Within GGA-PBE, double perovskite Ba2YTaO6 [Fm-3m, no. 225] (uniaxially strained by -2% along [110]) is found to have a softest optical mode frequency at q = 0 (negative if unstable) of -97.91 1/cm, an average high-frequency dielectric constant of 4.612 and an isotropically averaged refractive index n(λ → ∞) of 2.147. Within GFN1-xTB (tight binding), InGa5As6 [P3m1] is found to have a softest optical mode frequency at q = 0 (negative if unstable) of 23.41 1/cm. HfCo2 [Fd-3m, no. 227] (external pressure of 3 GPa) was studied in PET-OMAD-S (machine-learned potential), where its softest optical mode frequency at q = 0 (negative if unstable) equals 113.7 1/cm. Within GGA-PBE, cubic KNbO3 (biaxially strained by -0.75% in the (110) plane) is found to have a softest optical mode frequency at q = 0 (negative if unstable) of -227.3 1/cm. Within MACE-MPA-0 (machine-learned potential), Pd4GeGa [P-6m2, no. 187] is found to have a softest optical mode frequency at q = 0 (negative if unstable) of 13.50 1/cm. Within GGA-PBEsol, Mg5ZnO6 [Cmmm] (at 2.5 GPa) is found to have a softest optical mode frequency at q = 0 (negative if unstable) of 173.2 1/cm, an average high-frequency dielectric constant of 3.478 and an isotropically averaged refractive index n(λ → ∞) of 1.865. Within SevenNet-l3i5+D3(BJ) (machine-learned potential), ordered Hg0.25Zn0.75Te [P3m1, no. 156] is found to have a softest optical mode frequency at q = 0 (negative if unstable) of 19.69 1/cm. Cd2SSe [P-4m2] (-1.5% biaxial strain in the (001) plane) was studied in Stillinger-Weber (force field), where its softest optical mode frequency at q = 0 (negative if unstable) equals 119.1 1/cm. Within PET-MAD-S 1.6+D3(BJ) (machine-learned potential), Rb2PtI6 [Fm-3m] is found to have a softest optical mode frequency at q = 0 (negative if unstable) of 12.33 1/cm. Within GGA-PBEsol, Si6GeSn5 [P3m1, no. 156] is found to have a softest optical mode frequency at q = 0 (negative if unstable) of 32.37 1/cm. Within PBE+D3(BJ), PtS2 [P-3m1, no. 164] (-1.5% axial strain along [11-20] at fixed cross-section) is found to have a softest optical mode frequency at q = 0 (negative if unstable) of 294.7 1/cm. HSbTe3 [R-3, no. 148] was studied in PET-OMat-S (machine-learned potential), where its softest optical mode frequency at q = 0 (negative if unstable) equals -811.4 1/cm. Within PET-MAD-S 1.6 (machine-learned potential), AlB2-type ZrB2 (biaxially strained by -1.2% in the (0001) plane) is found to have a softest optical mode frequency at q = 0 (negative if unstable) of 429.0 1/cm. chalcopyrite ZnSnSb2 (+1.6% axial strain along [001] at fixed cross-section) was studied in GGA-PBEsol, where its softest optical mode frequency at q = 0 (negative if unstable) equals 45.49 1/cm. Within PET-OMat-S (machine-learned potential), ordered MgS0.25Te0.75 [P-4m2, no. 115] (biaxially strained by +1.5% in the (001) plane) is found to have a softest optical mode frequency at q = 0 (negative if unstable) of 45.58 1/cm. ordered In0.25Ga0.75Se [P3m1, no. 156] was studied in PBE+D3(BJ), where its softest optical mode frequency at q = 0 (negative if unstable) equals 20.49 1/cm. Within PET-OMAD-S (machine-learned potential), a two-dimensional (2D) nanosheet of WS2 is found to have a softest optical mode frequency at q = 0 (negative if unstable) of 276.1 1/cm. AuAgCd2Pb2 [F222] was studied in AM05, where its softest optical mode frequency at q = 0 (negative if unstable) equals 44.54 1/cm. Within r2SCAN+rVV10, Li2SnN2 [P-3m1, no. 164] ([0001]–[1-100] shear strain: +2.25%) is found to have a softest optical mode frequency at q = 0 (negative if unstable) of 259.8 1/cm. Within GGA-PBEsol, Ba3Bi2O6 [I4/mmm] is found to have a softest optical mode frequency at q = 0 (negative if unstable) of 24.00 1/cm. Na4NI [P-6m2] was studied in GGA-PBE, where its softest optical mode frequency at q = 0 (negative if unstable) equals -149.6 1/cm. GaAlP2 [P3m1] was studied in GGA-PBEsol, where its softest optical mode frequency at q = 0 (negative if unstable) equals 85.69 1/cm, its average high-frequency dielectric constant equals 9.460 and its isotropically averaged refractive index n(λ → ∞) equals 3.076. ordered Hf0.5Zr0.25Ti0.25N [R3m, no. 160] was studied in SevenNet-0 (machine-learned potential), where its softest optical mode frequency at q = 0 (negative if unstable) equals 80.88 1/cm. LiAlSn2O6 [R3] was studied in SevenNet-l3i5 (machine-learned potential), where its softest optical mode frequency at q = 0 (negative if unstable) equals 144.5 1/cm.